| formula | space group | theory | remark | excess enthalpy over a mechanical mixture of Pm-3m NbRh3 and Pm-3m HfRh3 [meV/atom] |
|---|---|---|---|---|
| HfNbRh6 | P4/mmm, #123 | TM | doubtful: it includes the strain energy of another functional's geometry | -10.46 |